Computed values

Ni at the Σ9 symmetric tilt grain boundary with [1-10] tilt axis and (221) habit plane in fcc Cu, 0.77 nm² per solute atom by PBEsol (remark: the same calculation in r2SCAN missed its lab check) => min E_seg vs. substitutional solute in bulk Cu (E_seg < 0: segregation favored) 0.00 eV
free-standing (001) slab of antipolar orthorhombic (Pbca) HfO2 with 6 cation layers, indices based on a 10.0 × 5.2 × 5.0 Å unit cell, +3% in-plane biaxial strain, no adsorbates by r2SCAN+rVV10 (remark: not checked against measurements) => effective co-ordination number of cation layer 1, counting inwards from each face and averaging the two 4.7, effective co-ordination number of cation layer 2, counting inwards from each face and averaging the two 6.6, effective co-ordination number of cation layer 3, counting inwards from each face and averaging the two 6.8
tetragonal perovskite barium titanium oxide, copper at an interstitial site, chemical potentials referenced to the elemental phases by r2SCAN with HSE06 band edges (remark: the perfect host is probably unstable at 0 K; a lower state may be missing; not checked against measurements) => defect formation energy with E_F halfway between the VBM and CBM 1.95 eV, equilibrium charge state for a mid-gap Fermi level 2 e
amorphous indium gallium zinc oxide with an atomic ratio of In:Ga:Zn = 5:1:6, O atom (bonded to 2 In and 1 Zn at 1.92 to 2.12 Å), quenched structure 3, no defects by LAK on r2SCAN geometries (remark: such values missed their lab check; a learned potential made the glass) => ¹⁷O NMR quadrupolar coupling parameter C_Q -5.26 MHz
β-Si3N4(0001) (NH2: 6.0 nm⁻², NH: 6.0 nm⁻²), band of the bend of NH bonded to Hf and Si (one mode per cell) at the reacting site after the step N-H* + HfCp(NMe2)3 → N-Hf(C5H5)(NMe2)2* + HNMe2, cell area 1.5 nm² by r2SCAN+rVV10 (remark: such values missed their lab check in r2SCAN+rVV10; the product may have lower forms) => band position (harmonic approximation) 1121 cm^-1
Si2N2O (Cmc21), Ti on Si's site, charge -1, spin 1/2, about C1 symmetry, nucleus: Ti with 1 O at 1.84 Å and 3 N at 1.95 to 1.97 Å, part of the defect and with the most spin by PBEsol on HSE06 geometries => site spin magnetisation (Voronoi-cell integration) 0.819 electrons
CoAl (cobalt monoaluminide) (Pm-3m, cubic), fluorine trapped by the cobalt vacancy, F with 1 Co and 4 Al neighbors by r2SCAN (remark: run without spin, though r2SCAN would give the crystal moments; rough, from a coarse k-mesh) => relaxation volume 3.6 Å^3
Si0.5Ge0.5(100)-(2×1), with one H on each dimer atom, C atom (in C2H6Al; bonded to 3 H and Al; one of 2 alike) of reacted AlMe3 (split into C2H6Al (on Ge) and CH3 (on Si)), coverage 0.82 per nm² by r2SCAN ΔSCF on r2SCAN+rVV10 geometries (remark: not checked against measurements; one random arrangement of the alloy; other products may be lower) => shift in C 1s binding energy from that of C bonded to 3 H and Al in gaseous trimethylaluminum (TMA) -1.34 eV, C 1s core-electron binding-energy shift excluding final-state relaxation, relative to C coordinated by 3 H and Al in gas-phase AlMe₃ 0.33 eV, final-state (screening) part of the C 1s shift (relative to C bonded to 3 H and Al in gaseous AlMe3) -1.67 eV
Σ75 (7-51)[11-2] symmetric tilt grain boundary in rock-salt HfN by r2SCAN => largest interstitial void radius, measured to the nearest nucleus 2.50 Å
amorphous SiO2 with an OH coverage of 4.1 nm⁻², etch step (*O)3SiF + HF(g) → (*O)2SiF2 + *OH (HF breaking the Si-O back bond, with a neighbouring group of the surface as the proton's relay), initial first coordination shell of one Si: F at 1.58 Å and O at 1.60, 1.61, 1.63 Å, in-plane cell area 1.45 nm² by ωB97M-V//r2SCAN+rVV10 with a CCSD(T) cluster correction (remark: r2SCAN+rVV10 missed its lab check on barriers; one patch of a glass that a learned potential made; one site of one small amorphous model; the reference surface relaxed to a lower form; the surface is metastable, as it has a lower form) => barrier height measured from the adsorbed state 1.02 eV, saddle-point energy relative to the separated reactants 0.52 eV, reverse activation energy 1.85 eV
reaction Ru(Me-amd)(CO)* → Ru(CO)* + Me-amd* on Ru(10-15), Me-amd: N,N'-dimethylacetamidinate by harmonic transition-state theory on r2SCAN+rVV10//rev-vdW-DF2 (remark: the same calculation in rev-vdW-DF2 missed its lab check on barriers) => log10(k_f/s⁻¹) at 200 °C 7.7, log10(k_f/s⁻¹) at 300 °C 8.7, log10(k_f/s⁻¹) at 400 °C 9.4, common logarithm of the rate constant of the back reaction in s⁻¹ per site, at 300 °C and unit coverages 5.5
SiI3N(C(CH3)(NCH(CH3)2))(CH(CH3)2)(ads) on CoSi2(110) with Co/Si surface termination by rev-vdW-DF2 (remark: this method missed its lab check; a lower, chelated state may have been missed) => adsorption energy, with more negative values meaning stronger binding -0.86 eV, formation energy relative to CH4(g), NH3(g), SiH4(g), HI(g) and H2(g) 3.23 eV
cobalt-doped Hf0.5Zr0.5O2 in the polar Pca2_1 phase, Co on 6.25% of cation sites with compensating V_O on 3.12% of O sites, zero stress, one Hf15Zr15Co2O62 SQS supercell, coherent switching, oxygen moving across the cation planes, Pbcm pathway by LDA (remark: not checked against measurements) => transition-state energy for polarization switching, relative to the initial polar state 155.6 meV per formula unit, end-point energy difference of the switching path (final minus initial) at fixed dopant arrangement 20.3 meV per formula unit
Mo (molybdenum) (Im-3m, cubic), substitutional chlorine impurity by LAK + defect scattering theory => specific residual resistivity (dilute limit) 10.2 μΩ cm per at.%
gaseous MoSF3⁻, triplet, anion of: trifluorosulfidomolybdenum by B2GP-PLYP-D3(BJ)//ωB97X-D3(BJ) (remark: the singlet is spin-contaminated, so the true gap is probably about twice this) => singlet–triplet splitting ΔE_ST (singlet minus triplet, no ZPE) 0.33 eV
gas-phase reaction MoCp2H2 → MoCp2H + H by ωB97M(2)//PBE0-D3(BJ) (remark: not checked against measurements) => bond dissociation enthalpy at 298 K 290.4 kJ/mol